formula & functional & remark & result \\
\hline
Σ5 (430)/(100)[001] asymmetric tilt grain boundary in bcc Ta & r²SCAN & this method missed its lab check & γ$_{GB}$ 1.603 J m-2; interfacial excess volume per unit area 0.23 Å \\
the Σ15 (5-12)[11-2] symmetric tilt grain boundary in fluorite NiSi2 & r²SCAN & not checked against measurements & γ$_{GB}$ 1.044 J m-2; interfacial excess volume per unit area 0.33 Å \\
Σ11 (554)/(-1-18)[1-10] asymmetric tilt grain boundary in bcc Mo & GGA-PBEsol & the same calculation in r2SCAN missed its lab check & γ$_{GB}$ 2.106 J m-2 \\
Σ83 (735)[11-2] symmetric tilt grain boundary in fluorite CoSi2 & r²SCAN & not checked against measurements; may depend on the cell's size & γ$_{GB}$ 1.216 J m-2; interfacial excess volume per unit area 0.11 Å \\
Σ31 (651)[-111] symmetric tilt grain boundary in CsCl-type IrAl & GGA-PBEsol & not checked against measurements & γ$_{GB}$ 1.255 J m-2 \\
the (1 1 -2 10)[1-100] symmetric tilt grain boundary in hcp Ru & r²SCAN & this method missed its lab check & γ$_{GB}$ 2.093 J m-2; interfacial excess volume per unit area 0.27 Å \\
Σ5 (001) twist grain boundary in fcc Ir & RPBE & the same calculation in r2SCAN missed its lab check & γ$_{GB}$ 1.241 J m-2 \\
C11b MoSi$_2$ grain boundary (asymmetric, 50°, planes (-3 0 1)/(-5 -1 8)) & r²SCAN & not checked against measurements & γ$_{GB}$ 2.33 J m-2 \\